DFT results

Compound & Symmetry & System & Theory & Remark & Result \\
\hline
a-InGaO (In:Ga = 1:5) & - & O atom (neighbours Ga at 1.85 Å (which has 4 O), Ga at 1.88 Å (4 O), Ga at 1.97 Å (4 O); 2.48 Å from the defect) at an O vacancy (charge +2; the missing O was bonded to 4 Ga; nearest metals Ga at 2.1 Å, Ga at 2.3 Å, Ga at 2.4 Å, Ga at 2.7 Å and Ga at 3.1 Å), 1 eV broadening, energy scale calibrated to ZnO's measured peak & LAK with a full core hole on r2SCAN geometries & not checked against measurements; a learned potential made the glass; includes a lasting rearrangement of the glass & peak cross-section of the O K-edge absorption (1st of 4 peaks) 1.03 Mb; peak cross-section of the O K-edge absorption (2nd of 4 peaks) 1.11 Mb; peak cross-section of the O K-edge absorption (3rd of 4 peaks) 0.55 Mb; peak cross-section of the O K-edge absorption (4th of 4 peaks) 0.36 Mb \\
non-polar orthorhombic (Pbcn) Hf0.75Zr0.25O2 with Ga on 12.5% of the cation sites and compensating vacancies on 3.12% of the O sites & - & stress-free, one quasi-random Hf21Zr7Ga4O62 cell & r2SCAN+rVV10 & not checked against measurements & shortest edge of the pseudocubic cell 4.933 Å; middle edge of the pseudocubic cell 5.162 Å; longest edge of the pseudocubic cell 5.598 Å \\
non-crystalline Si3N4 with surface concentrations [NH2] = 4.3 nm⁻² and [NH] = 4.3 nm⁻² & - & etch step (*N)3Si(OH) + H2O(g) + H2O(g) → (*N)2Si(OH)2 + *NH + H2O(g) (H2O breaking the Si-N back bond, with a second H2O as the proton's relay), at the Si that starts bonded to O at 1.65, N at 1.73, N at 1.78 and N at 1.79 Å, whose 1.78 Å bond breaks, 1.16 nm² cell & r2SCAN+rVV10 & one patch of a glass that a learned potential made; one site of one small amorphous model; the surface is metastable, as it has a lower form & Si-O distance at the transition state (a bond that the reaction forms) 1.77 Å; O-H distance at the transition state (a bond that the reaction forms) 1.19 Å; N-H distance at the transition state (a bond that the reaction forms) 1.44 Å; O-H distance at the transition state (a bond that the reaction breaks, shorter of two) 1.13 Å; O-H distance at the transition state (a bond that the reaction breaks, longer of two) 1.25 Å; Si-N distance at the transition state (a bond that the reaction breaks) 1.94 Å \\
a-GaZnO (Ga:Zn = 1:2) & - & O atom (bonded to 1 Ga and 2 Zn; to 1 Ga and 3 Zn without the defect; 3.77 Å from the defect) at interstitial H (charge -1; as a hydroxyl; nearest metals Zn at 2.4 Å, Zn at 2.4 Å, Zn at 2.4 Å, Zn at 2.7 Å and Ga at 2.9 Å) & LAK on r2SCAN geometries & such values missed their lab check; a learned potential made the glass; it may ionize in a larger cell; metals trap two of the electrons, and in HSE06 such forms are almost never as stable as charge +1; includes a lasting rearrangement of the glass & quadrupole coupling C_Q of ¹⁷O 3.19 MHz \\
diffusion of the pair of substitutional Sb and a vacancy on Si sites along the (011) twin boundary in MnP-type NiSi & - & - & DFT-PBEsol & not checked against measurements & segregation energy from the same defect in bulk NiSi (negative if bound) -0.25 eV \\
gas-phase formation of Ti(C2H5)(CH3)Cl2 and Al(C2H5)2Cl from Ti(CH3)Cl3 and Al(C2H5)3 via ligand exchange & - & - & PBE0-D3(BJ)//ωB97X-D3(BJ) & not checked against measurements & reaction enthalpy at 298 K -7.9 kJ/mol \\
elementary step CO2* → CO* + O* on CO-precovered Ir(111) (7.8 CO/nm²) & - & 1.03 nm² cell & r2SCAN+rVV10//rev-vdW-DF2 & not checked against measurements; the layer rearranges into a higher form than its reference, and a lower one may exist & reaction energy (each species adsorbed separately) -0.24 eV \\
a single Pd adatom on monolayer 1T-PtSe2 & - & - & transition-state theory on PBEsol with r2SCAN+rVV10's prefactor & the same calculation in r2SCAN+rVV10 missed its lab check on barriers & rate per path of hopping in the easiest direction (25 °C) 7.7e+07 s⁻¹; rate per path of hopping in the easiest direction (100 °C) 5.7e+08 s⁻¹; rate per path of hopping in the easiest direction (250 °C) 5.5e+09 s⁻¹; rate per path of hopping in the easiest direction (400 °C) 1.9e+10 s⁻¹ \\
one Ag adatom at the A step of Pt(111), the step with a square microfacet & - & - & transition-state theory on RPBE with PBEsol's prefactor & the same calculation in r2SCAN+rVV10 missed its lab check on barriers & rate per path of hopping on the terrace (25 °C) 3.7e+10 s⁻¹ \\
a-GaZnO (Ga:Zn = 2:1) & - & O atom (bonded to 2 Ga and 1 Zn; 1.80 Å from the defect) at interstitial H (charge +1; as a hydroxyl; nearest metals Ga at 2.4 Å, Zn at 2.5 Å, Ga at 2.6 Å, Ga at 3.0 Å and Ga at 3.1 Å) & LAK on r2SCAN geometries & such values missed their lab check; a learned potential made the glass & quadrupole coupling C_Q of ¹⁷O 3.89 MHz \\
a-InGaO (In:Ga = 3:1) & - & In atom (bonded to 6 O; 3.86 Å from the defect) at an O vacancy with one H 2.3 Å away (charge -1; as H on metal; the missing O was bonded to 3 In; the metals nearest to the vacant site are In at 1.3 Å, In at 2.0 Å, In at 2.5 Å, In at 3.7 Å and In at 3.8 Å) & LAK on r2SCAN geometries & such values missed their lab check, which had only other elements; a learned potential made the glass; the structure isn't a minimum in HSE06; it may ionize in a larger cell; metals trap two of the electrons, and in HSE06 such forms are almost never as stable as charge +1 & quadrupole coupling C_Q of ¹¹⁵In 133 MHz \\
amorphous In-Ga-Zn-O (In:Ga:Zn = 3:1:1) & - & O atom (bonded to 2 In and 1 Ga; 3.96 Å from the defect) at an O vacancy holding one H (charge -1; as H on metal; the missing O was bonded to 3 In and 1 Zn; nearest metals In at 2.0 Å, Zn at 2.2 Å, In at 2.3 Å, In at 2.3 Å and Ga at 3.0 Å) & DFT-r2SCAN & not checked against measurements; a learned potential made the glass; it may ionize in a larger cell; metals trap two of the electrons, and in HSE06 such forms are almost never as stable as charge +1; includes a lasting rearrangement of the glass; without the cell's charged background, about 0.2 eV higher per unit of positive charge; with the core hole its sign may differ & initial-state O 1s binding-energy shift (relative to its element's mean in the defect-free film) 0.07 eV; initial-state O 1s binding-energy shift (relative to the same atom without the defect) 0.11 eV \\
theta-Al2O3 & #12 & Ga_Al-N_O complex, in its lowest form at each charge & DD-r2SCAN & not checked against measurements & lowest principal value of the elastic dipole (positive if it expands the crystal) (charge -1, Fermi level at the valence band top) 6.7 eV; middle principal value of the elastic dipole (positive if it expands the crystal) (charge -1, Fermi level at the valence band top) 7.9 eV; highest principal value of the elastic dipole (positive if it expands the crystal) (charge -1, Fermi level at the valence band top) 9.0 eV \\
Mo & #229 & random substitution of molybdenum by niobium, 25.0 per 100 lattice sites & DFT-PBEsol & - & density of states at the Fermi level 0.51 states/(eV atom) \\
TaN & #225 & free-standing (100) slab, 1.76 nm thick,, 8 atomic layers, 300 K, current along [001] & RPBE on rescaled r2SCAN geometries & not checked against measurements & ballistic conductance per width (Fermi level shifted by -0.2 eV) 21.5 G₀/nm; ballistic conductance per width (Fermi level shifted by -0.1 eV) 22.0 G₀/nm; ballistic conductance per width (Fermi level shifted by +0.1 eV) 22.4 G₀/nm; ballistic conductance per width (Fermi level shifted by +0.2 eV) 22.1 G₀/nm \\
reaction Ru(C6H6)(chd)* → Ru(cyclo[CH2CHCHCHCHCH])(C6H6)* + H* on Al-terminated RuAl(100) precovered with 22.3 Ru per nm² & - & 1.61 nm² cell, chd: 1,3-cyclohexadiene & r2SCAN+rVV10//rev-vdW-DF2 & the same calculation in rev-vdW-DF2 missed its lab check on clean surfaces' barriers; the barrier may be far too high, as the path may not begin at the reactant's lowest pose; the saddle has no imaginary mode on a rigid slab; the program warned about an electronic state; the search may have missed a lower arrangement of the layer; DFT didn't follow the whole path & energy of the transition state relative to the gas-phase reactant -5.55 eV \\